Computed values

formula & system & functional & remark & IP [eV] \\
\hline
Mo2SeS3 & sheet & DFT-r2SCAN & - & 5.9 \\
WSeTe & two-dimensional crystal, +4.5% biaxial strain in its plane & DFT-PBEsol & doubtful & 4.7 \\
MnBr2 & sheet & DFT-PBE & - & 6.0 \\
ordered BiSbSe$_{0.5}$STe$_{1.5}$ & two-dimensional crystal & DFT-PBE & - & 5.4 \\
SnPtS$_{4}$ & two-dimensional crystal & DFT-PBEsol & - & 6.0 \\
MoS$_{2}$ & two-dimensional crystal & HSE06@PBE & - & 6.0 \\
TiPt$_{2}$S$_{2}$Se$_{4}$ & two-dimensional crystal, -2% uniaxial strain along a shortest lattice vector & SCAN & doubtful & 5.7 \\
ScBiSb2Se2Te4 & sheet, +3% uniaxial strain along a shortest lattice vector & SCAN & doubtful & 5.7 \\
SnSSe & two-dimensional crystal & optB88-vdW & doubtful & 6.5 \\
GeS & two-dimensional crystal, -2.4% biaxial strain in its plane & DFT-PBE & - & 4.9 \\
ScBiSe2Te & sheet & DFT-HSE06 & doubtful & 6.5 \\
As6SSe4Te4 & sheet & PBEsol0 & doubtful & 5.9 \\
MnFeP$_{2}$Se$_{6}$ & two-dimensional crystal, on the lattice of MnFeP2S6 & DFT-PBEsol & - & 4.5 \\
Sn$_{2}$SO & two-dimensional crystal, +2% biaxial strain in its plane & RPBE & doubtful & 5.1 \\
PbSnNF & sheet, +1.2% biaxial strain in its plane & DFT-PBE & doubtful & 4.9 \\
NiI2 & sheet & PBEsol+U & not the ground state & 5.7 \\
InGaSe2 & sheet, -1.6% uniaxial strain in its plane, at right angles to a shortest lattice vector & HSE06+D3(BJ) & doubtful: the step to a band edge, which was taken from another method's bands, may not hold here & 6.4 \\
Sn$_{3}$S$_{4}$Se$_{2}$ & two-dimensional crystal & PBE+D3 & - & 6.2 \\
Sb$_{2}$S$_{3}$ & two-dimensional crystal, +1% biaxial strain in its plane & PW91 & - & 6.2 \\
GaSe & sheet & DFT (LDA) & - & 6.1 \\
Sb$_{2}$SeTe$_{2}$ & two-dimensional crystal, +1% biaxial strain in its plane & DFT-PBEsol & - & 5.0 \\
BiInSe$_{3}$ & two-dimensional crystal, +3.6% uniaxial strain in its plane, at right angles to a shortest lattice vector & DFT-PBEsol & - & 5.7 \\
SnI2 & sheet & PBE+D3 & - & 5.9 \\
CaH2O2 & sheet, +3% biaxial strain in its plane & PW91 & - & 5.0 \\
Cs$_{2}$O & two-dimensional crystal & DFT-PBE & - & 1.7 \\
ordered Mo$_{0.25}$W$_{0.75}$Se$_{2}$ & two-dimensional crystal, +1% biaxial strain in its plane & HSE06@PBE & - & 5.4 \\
GaS & two-dimensional crystal & PBEsol+D3(BJ) & - & 6.3 \\
HgGeCl$_{6}$ & two-dimensional crystal & HSE06@PBE & - & 8.4 \\
Bi$_{2}$S$_{3}$ & two-dimensional crystal & WC & - & 6.6 \\
Ge$_{3}$S$_{5}$Se & two-dimensional crystal & DFT-PBE & doubtful & 5.9 \\
BiNbS$_{2}$Se$_{2}$ & two-dimensional crystal, +3% biaxial strain in its plane & DFT-PBE & doubtful & 5.9 \\
W$_{2}$MoS$_{6}$ & two-dimensional crystal & DFT-PBEsol & - & 5.8 \\